DFT results

ωB97M-V/SMD//B3LYP-D4 predicts that the aqueous cleavage of the Si-N bond of SiCl(OH)2-NHSiH3 (a cluster model of nitride with leftover Cl) by H3PO4 with H3O⁺ (reactants plus 3 explicit H2O, preformed etchant complex conc. 1 M, associative mechanism) (remark: this method missed its lab check) has an electronic energy of the reactant complex relative to the isolated reactants of -52.2 kJ mol⁻¹, an electronic energy of the first transition state (Si-O bond formation) relative to the separated reactants of -50.7 kJ mol⁻¹, a ΔE_el(separated reactants → intermediate adduct) of -82.6 kJ mol⁻¹, an electronic energy of TS2 (Si-N bond cleavage) relative to the separated reactants of -53.1 kJ mol⁻¹ and an electronic energy change from the isolated reactants to the product complex of -115.7 kJ mol⁻¹. r2SCAN predicts that W substituting for Sn in zinc orthostannate (Zn₂SnO₄) (space group P4₁22) has a W–O nearest-neighbour bond length for charge +2 of 1.84 Å, an off-center distance of the W dopant, charge state +2 of 0.08 Å, a W–O nearest-neighbour bond length for charge +1 of 1.85 Å and an off-center distance of the W dopant, charge state +1 of 0.07 Å. PBEsol on HSE06 geometries gives a C vacancy (charge 0; 0.8 Å into the 4H-SiC from the interface; nearest its centre are O at 0.4 Å, Si at 1.7 Å and Si at 1.9 Å) in a stack of SiO₂ on a 4H-SiC(112̄0) substrate (remark: atoms' shifts narrowly missed their lab check; one small model of the interface; atoms move off their sites) an initial-state ΔBE(C 1s) due to the defect (single atom, higher ΔBE of 2 site types 3.1 Å from defect center) of 0.00 eV, an initial-state contribution to the defect-induced C 1s binding-energy shift ΔE_B, averaged over 2 atoms at a distance of 3.2 Å from the defect center of 0.15 eV and an initial-state contribution to the defect-induced Si 2p binding-energy shift of an atom 3.2 Å from the defect's center of -0.31 eV. LC-ωPBE-D3(BJ)/SMD//B3LYP-D4 predicts that the oxidation of the Si-C bond in the SiC-or-SiCO model cluster SiF₃-CH₂SiH₃ by H₂O₂ in the presence of F⁻ in water (3 extra waters included explicitly, relative to the preassociated etchant at 1 M, multistep oxidation path) (remark: this method missed its lab check) has a Gibbs free energy barrier at 25 °C (largest rise from the reactants or any preceding minimum) of 139.0 kJ mol⁻¹ and a log10 k (Eyring, per bond, k in s⁻¹, 25 °C, 1 M preassociated etchant) of -11.6. DD-PBE0 on HSE06 geometries predicts that Li substituting for Ga paired with Ca substituting for Ga in wurtzite gallium nitride (charge -2, spin 1/2, about Cs symmetry, nucleus: Ga with 4 N at 1.92 to 1.96 Å, 4.65 Å from the atom with the most spin, mean of 2 alike) has a ⁶⁹Ga quadrupole coupling constant of 4.77 MHz and a Voronoi spin population of the atom of 0.002 electrons. DD-PBE0 on HSE06 geometries predicts that Be on C's site next to Be on C's site in C (space group Fd-3m) (charge +1, spin 1/2, about Cs symmetry, nucleus: C with 3 C at 1.50 to 1.53 Å and 1 Be at 1.86 Å, 2.71 Å from the atom with the most spin, mean of 2 alike) has an A_iso(¹³C) of 32.3 MHz, a b(¹³C) (where A∥ = a + 2b) of 12.5 MHz and a Voronoi spin population of the atom of 0.104 electrons. DD-PBE0 on HSE06 geometries gives C on O's site next to Ti on Hf's site in monoclinic HfO2 (space group P21/c) (charge -1, spin 1/2, on the O site with 4 Hf at a mean 2.20 Å, about C1 symmetry, nucleus: Hf with 6 O at 2.03 to 2.26 Å and 1 C at 2.34 Å, 2.34 Å from the atom with the most spin) (remark: this charge is never the stable one) a Voronoi spin population of the atom of 0.077 electrons. r2SCAN predicts that VC (space group Fm-3m) (in tension along [100], other stresses relaxed) (remark: past the first instability in r2SCAN) has a V-C bond length (most elongated bond of this type) under a tensile strain of 20% of 2.487 Å and a V-C bond length (most elongated bond of this type) under a tensile strain of 22.5% of 2.539 Å. HSE06 predicts that Zn on Hf's site in free-standing monolayer 1T-HfS2 (remark: such sites, shapes and spins missed their lab check) has a net spin magnetic moment (q = +2) of 0.0 Bohr magnetons, a d(Zn–S) to the nearest neighbour at q = +2 of 2.25 Å, a Bader charge of Zn for the defect in charge state +2 of 0.91 e, a net spin magnetic moment (q = +1) of 1 Bohr magnetons, a d(Zn–S) to the nearest neighbour at q = +1 of 2.27 Å and a Bader charge of Zn for the defect in charge state +1 of 0.93 e. HSE06+D3(BJ) predicts that interstitial oxygen near the interface between amorphous HfO₂ and monolayer WS₂ (0.1 Å into the monolayer WS2 from interface 1, bonded to 1 S at charge 0, bonded to 1 H + 1 Hf at charge -2) (remark: one site in one model; a metastable level; the defect moves or rebonds away from this site; this method missed its lab check; includes rebonding) has a vertical charge transition level (-1 → -2, at the charge--1 geometry) above the valence band edge of monolayer WS₂ of 2.17 eV, a lattice relaxation energy following the vertical -1 → -2 transition of 2.00 eV and a mass-weighted distortion ΔQ (-1/-2) of 9.3 amu^½ Å. finite-field PBEsol predicts that those unreacted O-H bonds that were held in place (2 per cell) around the step Zn-O-H* + HfCl4 → Zn-O-HfCl3* + HCl (earlier: ZnMe2 binds at O-H and loses Me as CH4, then H2O replaces the grafted group's Me with OH, releasing CH4) on α-cristobalite SiO2(101) with 4.9 single silanols per nm² (1.6 nm² cell) (remark: not checked against measurements; the product may have lower forms; each bond is taken as a local mode) has a total IR intensity of their stretching modes after the reaction step (electric field normal to the surface) of 14 km/mol. RPBE//rev-vdW-DF2 gives the reaction Ti(CH3CH(CH3)O)4* → Ti(CH3CH(CH3)O)3* + CH3CH(CH3)O* on Si/Ti-terminated C54-TiSi2(131) (axes a < b < c) (remark: the barrier may be too low, as DFT didn't follow the whole path) a forward activation barrier from the adsorbed reactant of 0.02 eV and an E_a,app (from the gas-phase reactant) of -1.03 eV.